the transition state for diffusion of C into the Ni-terminated δ-Ni2Si(100) surface (axes b < a < c, 1.9 C atoms/nm², between its most stable site on the surface and that up to 2.15 Å deep) was studied in rev-vdW-DF2 (remark: the highest saddle may be that of a move along the surface), where its lower of the two C vibrational frequencies perpendicular to the path (host atoms fixed) equals 502 1/cm and its C local vibrational mode (LVM) frequency, higher of two normal to the migration path, host frozen equals 527 1/cm.

Within rev-vdW-DF2, an interstitial C atom beneath the ScSi(010) surface with Sc termination (c < a < b, 1.7 C nm⁻², lowest-energy position down to 2.15 Å below the surface) (remark: a host atom moved far off its site) is found to have a C vib. freq. (fixed host, min. of 3 modes) of 226 1/cm, a wavenumber ν̃ of the second highest of three localised carbon vibrations in a static lattice of 399 1/cm and a ν_max(C) (highest of 3 modes, fixed host) of 466 1/cm.

Within rev-vdW-DF2, the TS geometry for migration of atomic carbon into the ZrSi2(021) surface terminated by Si (axes c < a < b, 1.6 C atoms/nm², between its most stable site on the surface and that up to 2.58 Å deep) is found to have a lower of the two C vibrational frequencies perpendicular to the path (host atoms fixed) of 427 1/cm and a C local vibrational mode (LVM) frequency, higher of two normal to the migration path, host frozen of 646 1/cm.

Within DFT (r2SCAN), an added carbon atom in amorphous Ta36Si14N50 (in one cell, at the most stable site, with nearby atoms Si 1.84, Ta 2.16, Ta 2.19, Ta 2.19, Ta 2.25 Å away) (remark: a most stable site has a host atom moved to another place, and a lower one may have been missed; a learned potential made the glass) is found to have an ω_min of the three C vibrational modes in the frozen-host approximation of 478 1/cm, a frozen-host C vibrational frequency ν2 (second of three in ascending order) of 637 1/cm and a carbon vibrational wavenumber in the fixed host (highest of three modes) of 813 1/cm.